We ran PW6B95-D3(BJ)//ωB97X-D3(BJ) on the gas-phase reaction Mo(CO)5 + B(OH)(OSiH3)2 → MoH(OB(OSiH3)2)(CO)5 (second reactant: a molecular model of boron's hydroxyl; surface modeled: silica) (remark: not checked against measurements; the path may end in a higher isomer of the product) and found that its ΔH of reaction at 298 K is 0.5 kJ mol⁻¹.
When SiHCl3* dissociation to SiCl3* + H* over Br-precovered (8.8 nm⁻²), Si-terminated C54-TiSi2(111) (in-plane cell area 1.36 nm²) is calculated with r2SCAN+rVV10//rev-vdW-DF2 (remark: the same calculation in rev-vdW-DF2 missed its lab check on clean surfaces' barriers; the layer has a lower arrangement that the search missed; the surface itself rearranges; the search may have missed a lower arrangement of the layer; may include a further rebuilding of the surface; the layer is metastable; the clean surface's value is doubtful), the ΔE_TS relative to the clean surface (gas-phase reference for both) is 1.87 eV.
When P diffusion along the Σ13 (31-40)[0001] symmetric tilt grain boundary in hcp Ru is calculated with r2SCAN (remark: this method missed its lab check), the solute segregation energy from the preferred site in bulk ruthenium (negative for binding) is -2.24 eV.
When a Mn dopant on a Zn site in zinc indium gallium oxide (ZnInGaO4) in R3m, No. 160 (ordered cell, q = +3, 2 unpaired spins, no phonon-electron scattering, n_def = 1e20 cm⁻³, isotropic average) is calculated with HSE06 (partly with r2SCAN force constants) + T-matrix and Boltzmann transport (remark: the same calculation in r2SCAN missed its lab check on dopants that give free carriers; the defect's scattering is probably a little low; leaves out scattering by the defect's spin or reorientation; the real, disordered material conducts heat much less well), the lattice thermal conductivity κ_L at room temperature including only the force-constant perturbation of the defect is 16.0 W/mK.
When an ordered monolayer of the thiol C18H38S (R-SH → RS* + ½ H2, R = octadecyl) on bare Ni(111) (5.5 molecules per nm², 2 per cell) is calculated with optB88-vdW on rev-vdW-DF2 geometries (remark: not checked against measurements), the reaction energy per molecule relative to the uncoated surface and gas-phase molecules (negative = favorable) is -3.69 eV.
We ran RPBE//rev-vdW-DF2 on the reaction ZnF2* → ZnF* + F* on Pt(111) and found that its reaction barrier measured from the adsorbed reactant is 0.25 eV and its E_TS relative to the gas-phase reactant is -0.17 eV.
When an unsupported 6-cation-layer Hf0.5Zr0.5O2 (101) slab cleaved from the tetragonal P42/nmc phase (indexed on a 3.6 × 3.6 × 5.2 Å cell, Hf and Zr in alternate planes, with 2 H2O taken up on each face, doped with 2 N for O and 1 O vacancy per 45 Å² cell, dopants in the second cation layer at the face with the higher vacuum level before doping) is calculated with one-shot HSE06 on r2SCAN+rVV10 orbitals and geometries (remark: the same calculation in r2SCAN+rVV10 missed its lab check; includes a lasting rearrangement of the host), the ΔE_seg referenced to the centre of the slab (negative favours segregation) is -0.056 eV per N.
When a Si atom (in C10H28GeO2SbSi2; bonded to 3 C and Sb; one of 2 alike) of the adsorbed product of the step O-Ge(OEt)3* + Sb(SiMe3)3 → O-Ge(OEt)2(Sb(SiMe3)2)* + SiMe3(OEt) (earlier: Ge(OEt)4 binds at O-H and loses OEt as EtOH) on α-cristobalite SiO2(101) slab with single (Q3) silanols at a coverage of 4.9 nm⁻² (coverage = 0.61/nm2) is calculated with r2SCAN ΔSCF on r2SCAN+rVV10 geometries (remark: not checked against measurements; the product may have lower forms; less sure, as electrons probably drifted into a level that the hole pulls down), the core-level Si 2p3/2 binding-energy shift (relative to Si bonded to 3 C and Sb in gaseous Sb(SiMe3)3) is 0.50 eV and the final-state (screening) part of the Si 2p3/2 shift (relative to Si bonded to 3 C and Sb in gaseous Sb(SiMe3)3) is -0.52 eV.
We ran rev-vdW-DF2 on a ZrSSe (Se-Zr-S from the bottom) on ZrSe2 bilayer with both layers on AbC sites (stacking sequence read from the bottom up, capital letters denote anions, lattice-matched by strain) (remark: not checked against measurements) and found that its change in electrostatic potential from the bottom vacuum to the top vacuum is 52.2 mV, its frequency of the shearing vibration between rigid layers is 19.8 cm⁻¹ and its layer-breathing mode (LBM) frequency for rigid layers is 35.8 cm⁻¹.
When a Ga atom (bonded to 2 N at 1.95 to 1.99 Å and 1 O at 2.22 Å; bonded to the added O; 0.6 Å into the GaN from the interface at the Ga face (0001) of GaN) at an N vacancy with added O (charge 0; spin moment 1 μB; 1.4 Å into the GaN from the interface at the Ga face (0001) of GaN) in a stack of SiO2/GaN structure with polar interfaces is calculated with HSE06 ΔSCF (remark: atoms' shifts narrowly missed their lab check; one small model of the interface; the mean of any spin-split line), the Ga 2p binding energy shift with respect to the same atom without the defect is -0.36 eV.
When an In atom (bonded to 6 O at 2.04 to 2.38 Å) in amorphous In-Ga-Zn oxide (In:Ga:Zn = 2:3:1) (defect-free, quenched sample 7) is calculated with r2SCAN (remark: such values missed their lab check, which had only other elements; a learned potential made the glass), the C_Q(¹¹⁵In) is -102 MHz and the quadrupolar asymmetry is 0.32.
When an O vacancy near the interface of ZrO2/SiO2 on Si(001) (1.7 Å into the amorphous SiO2 from interface 3, the second interface of SiO2 with ZrO2, at a site bonded to 2 Si) is calculated with r2SCAN (remark: one site in one model; a metastable level in HSE06; includes a wider rearrangement of the stack; not converged with the cell's size; the same calculation in HSE06 missed its lab check), the E(+2/+1) − E_V, with E_V of Si is 0.75 eV.
We ran PBEsol on rescaled r2SCAN geometries on C_i diffusion in tantalum nitride (Ta4N5) in I4/m, No. 87 (pathway passes through substitutional C on the N site, with the N atom kicked out) (remark: not checked against measurements) and found that its activation barrier for 3D migration neglecting zero-point vibrational energy is 3.82 eV and its migration energy E_m for three-dimensional diffusion including r2SCAN ZPE is 3.79 eV.
When Cl on C's site next to Ti on Si's site in 4H-SiC in P63mc (4H polytype, charge -1, spin 1, on the quasi-cubic site of C and the quasi-cubic site of Si, about Cs symmetry, nucleus: Ti with 4 C at 2.05 to 2.47 Å and 1 Cl at 2.37 Å, part of the defect and with the most spin) is calculated with DD-PBE0 on HSE06 geometries (remark: not checked against measurements), the ⁴⁷Ti QCC is 35.7 MHz.
When the complex formed by a Cu dopant on a Zn site and a S dopant on an O site in zinc oxide (ZnO) (charge 0, spin 1/2, about Cs symmetry, nucleus: O with 4 Zn at 1.98 to 1.99 Å, 2.85 Å from the atom with the most spin) is calculated with HSE06, the Fermi contact hyperfine coupling a_iso of ¹⁷O is -4.09 MHz, the A_dip(¹⁷O) (A∥ = A_iso + 2A_dip) is -1.57 MHz, the e²qQ/h for ¹⁷O is 0.42 MHz, the η_EFG is 0.07, the spin density integrated over the atom's Voronoi cell is 0.008 electrons and the local s-channel spin population (PAW-sphere projection) is 0.001 electrons.
When an added Al atom (bonded to 5 O at 1.81 to 2.06 Å; 1.3 Å into the monoclinic HfO2 from the interface) at an O vacancy with 2 Al in place of 2 Hf beside it (charge 0; 1.3 Å into the monoclinic HfO2 from the interface) in a stack of layer of (001)-oriented m-HfO2 with an amorphous SiO2 underlayer is calculated with PBEsol ΔSCF on HSE06 geometries (remark: atoms' shifts narrowly missed their lab check; one small model of the interface), the core-level Al 2p binding energy (from the valence band maximum of monoclinic HfO2, calibrated to one measured line) is 73.21 eV.